{"formula": "amorphous HfO2 with 6.7 OH per nm²", "case": "reaction C6H9* + H2O → BuCCH + OH* at a full inhibitor layer of 1-hexyne (bound by BuCCH + OH* → C6H9* + H2O; 5.0 per nm²), 1.19 nm² cell", "xc": "r2SCAN+rVV10", "remark": "one patch of a glass that a learned potential made; other bonds change too; the reference surface relaxed to a lower form", "H–C separation at the saddle point for the bond that forms [Å]": 1.28, "O–Hf separation at the saddle point for the bond that forms [Å]": 2.26, "O–H separation at the saddle point for the bond that breaks [Å]": 1.30, "C–Hf separation at the saddle point for the bond that breaks [Å]": 2.46, "lower bound on ν_imag of the transition state [1/cm]": 581, "zero-point energy of the transition state less that of the separated reactants [eV]": -0.03}